Within r²SCAN+D3(BJ), a neutral S vacancy (site 1 of 8) in NbWMo2S8 (P1) (24-atom cell, from the pure elements) is found to have an E_form of 3.73 eV.

The (0 1 0) surface plane of ordered Mg0.25Cd0.25Zn0.5O (No. 38) (8.0 Å thick layer) was studied in r²SCAN0+D4, where its CBM depth below vacuum equals 4.62 eV.

A two-dimensional (2D) nanosheet of BiSbTe3 (No. 160) (layer number N = 1) was studied in r²SCAN+D3(BJ), where its electron band mass equals 0.11 m0.

Within PBE+D3(BJ), As substituting for Se (site 3 of 5) in WMo3S3Se5 (P3m1) (20% As) is found to have a calculated widest gap in the density of states around EF of 0.432 eV and a calculated electronic gap between occupied and empty levels of 0.000 eV.

Within PBE, the V_O⁰ defect in SrHfMoO6 (No. 216) (supercell of 36 atoms) is found to have an average outward movement of the atoms coordinating the defect site of 0.141 Å and a largest displacement of a host atom of 0.490 Å.

The (101) surface of CuAl2-type CrSb2 (I4/mcm) (8.6 Å film) was studied in LDA, where its work function equals 4.58 eV.

Within PBE, InAl3As2Sb2 (Pmm2) is found to have an electron band mass of 0.06 m0.

The (010) surface of HfTiSi2 (Pmc21) (15.3 Å film) was studied in PBEsol, where its average nearest-neighbor distance ⟨dNN⟩ equals 2.502 Å, its slab thickness d between the centres of the outermost atoms equals 14.35 Å and its shortest interatomic distance equals 2.374 Å.

A two-dimensional (2D) nanosheet of GeSb2Se4 (No. 160) (2L) was studied in rev-vdW-DF2 (remark: doubtful), where its work function equals 4.66 eV.

ordered Ga0.5Al1.5BN3 (No. 157) was studied in PET-MAD-S 1.6 (machine-learned potential), where its bulk modulus B equals 250 GPa.

The Sb_Si defect in C40 molybdenum disilicide (sublattice concentration 1/18) was studied in TPSS (remark: doubtful: it includes the strain energy of another functional's geometry), where its substitutional energy equals 3.02 eV.

Within PBE, the (11-20) surface plane of CoAuIn4 (No. 166) (4.5 Å thick layer) is found to have an average nearest-neighbor distance ⟨dNN⟩ of 2.657 Å, a slab thickness d between the centres of the outermost atoms of 2.456 Å and a shortest interatomic distance of 2.577 Å.

Within PBE, the Al_Ge defect in germanium(IV) nitride (Ge3N4) (No. 220) (sublattice concentration 1/12) is found to have a substitutional energy of -1.46 eV.

A neutral N interstitial in theta-TaN (P-6m2) (36-atom cell) was studied in vdW-DF-cx, where its electronic density of states near the Fermi level (within about 0.4 eV) equals 0.108 states/eV per atom.

The V_Se⁰ defect (site 2 of 3) in Mg2Zn4Se3Te3 (No. 156) (supercell of 36 atoms) was studied in PBEsol, where its average outward movement of the atoms coordinating the defect site equals 0.058 Å and its largest displacement of a host atom equals 0.905 Å.

The V_Y⁰ defect (site 2 of 2) in Y2Sc2AlPN4 (No. 44) (supercell of 30 atoms) was studied in BLYP (remark: doubtful), where its calculated widest gap in the density of states around EF equals 0.746 eV.

A neutral S vacancy (next to 2 Mo and 1 W) in a sheet of W2MoS6 (27-atom cell, from the pure elements) was studied in PBE (remark: doubtful: it includes the strain energy of another functional's geometry), where its E_form equals 2.60 eV.

Within WC, Au substituting for Ni in NiAl (R-3m) (under +1.6% of biaxial strain in the (0001) plane ({111} on the underlying cubic axes), 1 in 16) is found to have an electronic density of states near the Fermi level (within about 0.4 eV) of 0.488 states/eV per atom.

Within PBE+U, KLaHfTiO6 (No. 216) is found to have a V/N of 13.2 Å³ per atom.

Within PBEsol, the (001) surface of rock-salt ZrN (Fm-3m) (20.5 Å film) is found to have an average nearest-neighbor distance ⟨dNN⟩ of 2.243 Å, a slab thickness d between the centres of the outermost atoms of 18.31 Å and a shortest interatomic distance of 2.143 Å.

The (1 1 0) surface plane of CoPdNi (No. 107) (5.5 Å thick layer) was studied in PBEsol, where its work function equals 4.94 eV.

Within r2SCAN, the Si_Al defect in C15 yttrium dialuminide (sublattice concentration 1/16) is found to have an electronic density of states near the Fermi level (within about 0.4 eV) of 0.424 states/eV per atom.

The (010) surface of TaNbAl6 (C2/m) (9.6 Å film) was studied in MACE-MPA-0 (machine-learned potential), where its E_surf equals 2.05 J/m2.

Within PBE, the (0001) surface of beta-Sn3N4 (P63/m) (8.6 Å film) (remark: doubtful: it includes the strain energy of another functional's geometry) is found to have an E_surf of 1.54 J/m2.